At the r²SCAN level, a Zn atom (bonded to 4 O; to 5 O without the defect; 1.73 Å from the defect) at an O vacancy holding one H (charge -1; as H on metal; the missing O was bonded to 2 In and 1 Ga; nearest metals Zn at 1.7 Å, In at 2.0 Å, In at 2.5 Å, Zn at 3.0 Å and Ga at 3.5 Å) in non-crystalline InGaZnO4 formed by cooling at 270 kelvin per picosecond (remark: not checked against measurements; a learned potential made the glass; it may ionize in a larger cell; metals trap two of the electrons, and in HSE06 such forms are almost never as stable as charge +1; without the cell's charged background, about 0.2 eV higher per unit of positive charge; with the core hole its sign may differ) shows an initial-state contribution to the Zn 1s binding energy shift from the average over Zn atoms in the defect-free film of 0.43 eV and an initial-state ΔBE(Zn 1s) vs. the same atom without the defect of 0.80 eV.

At the r²SCAN level, a Zn atom (bonded to 4 O; 3.43 Å from the defect) at an O vacancy (charge 0; the missing O was bonded to 1 In, 1 Ga and 2 Zn; nearest metals Ga at 1.6 Å, Zn at 1.7 Å, In at 2.4 Å, Zn at 2.6 Å and Zn at 3.3 Å) in In-Ga-Zn oxide (amorphous, 1:1:4 metal atomic ratio) (remark: not checked against measurements; a learned potential made the glass; with the core hole its sign may differ) shows an initial-state contribution to the Zn 1s binding energy shift from the average over Zn atoms in the defect-free film of 0.37 eV and an initial-state ΔBE(Zn 1s) vs. the same atom without the defect of 0.01 eV.